{"compound": "TiMoPtSi3", "space_group": "Amm2", "system": "+1.2% uniaxial strain along [001]", "method": "mBEEF", "N(E) within ~0.2 eV of E_F [states/eV per atom]": 0.521}
{"compound": "Cu5SnSi", "space_group": "P4/mmm", "method": "r2SCAN", "N(E) within ~0.2 eV of E_F [states/eV per atom]": 0.282}
{"compound": "NaLi2CrO4", "space_group": "I-42m", "system": "at 5 GPa", "method": "PBEsol", "N(E) within ~0.2 eV of E_F [states/eV per atom]": 0.495, "electron spin polarization in an energy window around E_F [%]": 100, "largest local spin magnetic moment μ_spin [μ_B]": 0.905}
{"compound": "LiAl2B6", "space_group": "P6/mmm", "method": "HSE06", "N(E) within ~0.2 eV of E_F [states/eV per atom]": 0.124}
{"compound": "Co3Ga", "space_group": "Pm-3m", "system": "+2% biaxial strain in the (001) plane", "method": "WC", "N(E) within ~0.2 eV of E_F [states/eV per atom]": 1.577, "average v_F [10⁵ m/s]": 1.523, "electron spin polarization in an energy window around E_F [%]": -82.11, "largest local spin magnetic moment μ_spin [μ_B]": 1.465, "spin-orbit-induced magnetic anisotropy energy (positive for an easy axis) [meV atom⁻¹]": -0.002, "K_MCA (> 0 for an easy axis) [MJ/m³]": -0.024}
{"compound": "TaCu5", "space_group": "P4/mmm", "method": "PBEsol", "N(E) within ~0.2 eV of E_F [states/eV per atom]": 0.492}
{"compound": "AuAgO2", "space_group": "R-3m", "method": "rSCAN", "N(E) within ~0.2 eV of E_F [states/eV per atom]": 0.427, "average v_F [10⁵ m/s]": 3.334}
{"compound": "Cs3In3As2", "space_group": "R-3m", "system": "on the lattice of Cs3In3P2", "method": "SCAN+rVV10", "remark": "doubtful: the average over energy may be far from the value at the Fermi level itself, and can even change the other way", "N(E) within ~0.2 eV of E_F [states/eV per atom]": 1.079}
{"compound": "Ti3Co2Au3", "space_group": "P-62m", "system": "at 8 GPa", "method": "AM05", "N(E) within ~0.2 eV of E_F [states/eV per atom]": 0.756}
{"compound": "D023 Pd3In", "method": "vdW-DF2", "remark": "doubtful: the average over energy may be far from the value at the Fermi level itself, and can even change the other way", "N(E) within ~0.2 eV of E_F [states/eV per atom]": 0.361}
{"compound": "TiCo4Pt", "space_group": "F-43m", "system": "-1.5% biaxial strain in the (111) plane, other dimensions held", "method": "HSE06", "N(E) within ~0.2 eV of E_F [states/eV per atom]": 0.387, "electron spin polarization in an energy window around E_F [%]": 15.34, "largest local spin magnetic moment μ_spin [μ_B]": 2.055}
{"compound": "TiCo2P2", "space_group": "I4/mmm", "method": "PBEsol", "N(E) within ~0.2 eV of E_F [states/eV per atom]": 0.708, "electron spin polarization in an energy window around E_F [%]": 23.86, "largest local spin magnetic moment μ_spin [μ_B]": 0.365, "spin-orbit-induced magnetic anisotropy energy (positive for an easy axis) [meV atom⁻¹]": 0.004, "K_MCA (> 0 for an easy axis) [MJ/m³]": 0.058, "atomic orbital magnetic moment (most magnetic element) [μ_B]": 0.011}
{"compound": "In2S2Te", "space_group": "Immm", "method": "PBEsol", "N(E) within ~0.2 eV of E_F [states/eV per atom]": 0.255}
{"compound": "Hf2PtSi2", "space_group": "C2/m", "system": "on the lattice of Hf2NiSi2", "method": "LDA", "N(E) within ~0.2 eV of E_F [states/eV per atom]": 0.469}
{"compound": "BaCaBi", "space_group": "P4/nmm", "system": "on the lattice of BaCaSb", "method": "PBEsol+D3(BJ)", "N(E) within ~0.2 eV of E_F [states/eV per atom]": 1.544, "elastic stiffness c11 [GPa]": 49.27, "elastic stiffness c12 [GPa]": 32.17, "elastic stiffness c13 [GPa]": 27.19, "elastic stiffness c33 [GPa]": 74.99, "elastic stiffness c44 [GPa]": -25.96}
{"compound": "Ca4AgSnN2", "space_group": "Amm2", "method": "LAK", "N(E) within ~0.2 eV of E_F [states/eV per atom]": 0.241}
{"compound": "FeCo2PtN", "space_group": "P4/mmm", "system": "at 3 GPa", "method": "r2SCAN", "N(E) within ~0.2 eV of E_F [states/eV per atom]": 0.527, "electron spin polarization in an energy window around E_F [%]": -68.09, "largest local spin magnetic moment μ_spin [μ_B]": 2.925}
{"compound": "ZnNi3S4", "space_group": "P-43m", "method": "LDA", "N(E) within ~0.2 eV of E_F [states/eV per atom]": 0.819}
{"compound": "La2YO2", "space_group": "I4/mmm", "system": "+1.2% uniaxial strain along [100]", "method": "HSE06", "N(E) within ~0.2 eV of E_F [states/eV per atom]": 0.754}
{"compound": "Fe3As", "space_group": "P63/mmc", "system": "spins parallel", "method": "PBEsol", "N(E) within ~0.2 eV of E_F [states/eV per atom]": 0.981, "electron spin polarization in an energy window around E_F [%]": -20.28, "largest local spin magnetic moment μ_spin [μ_B]": 2.016}
{"compound": "MgCuAgZn6", "space_group": "Cm", "system": "+1.5% biaxial strain in the (010) plane", "method": "mBEEF", "N(E) within ~0.2 eV of E_F [states/eV per atom]": 0.261}
{"compound": "Ti2Ag5", "space_group": "I4/mmm", "system": "+0.75% uniaxial strain along [100]", "method": "PBEsol", "N(E) within ~0.2 eV of E_F [states/eV per atom]": 0.440, "E_strain [meV atom⁻¹]": 0.230, "uniaxial stress (tension positive) [GPa]": 0.694}
{"compound": "CeRu2As2", "space_group": "I4/mmm", "system": "+2% biaxial strain in the (001) plane", "method": "r2SCAN-L", "N(E) within ~0.2 eV of E_F [states/eV per atom]": 1.120, "electron spin polarization in an energy window around E_F [%]": 56.38, "largest local spin magnetic moment μ_spin [μ_B]": 0.870}
{"compound": "Sc5PSe4", "space_group": "I4/m", "method": "HSE06", "N(E) within ~0.2 eV of E_F [states/eV per atom]": 0.303}